First-principles data

At the HSE06 on r²SCAN geometries level, an O atom (bonded to 3 Ga; to 4 Ga without the defect; 2.61 Å from the defect) at interstitial H (charge -1; as H on metal; nearest metals Ga at 1.5 Å, Ga at 2.5 Å, Ga at 2.8 Å, Ga at 3.0 Å and Ga at 3.2 Å) in am-Ga2O3 (remark: such values missed their lab check; a learned potential made the glass; usually not the lowest form at this charge; includes a lasting rearrangement of the glass) shows a C_Q(¹⁷O) of 5.30 MHz. According to PBE0-D3(BJ)/SMD//B3LYP-D4, the aqueous cleavage of the Si-O bond of Si(OH)F2-OSiH3 (a cluster model of SiO2) by HF (2 further explicit waters, etchant at 1 mol/L, associative path) (remark: this method missed its lab check; in ωB97M-V/SMD it lies below a neighboring minimum, so is no barrier from that side) has a ΔG of TS2 vs. separated reactants (H transfer, 25 °C) of 26.2 kJ/mol.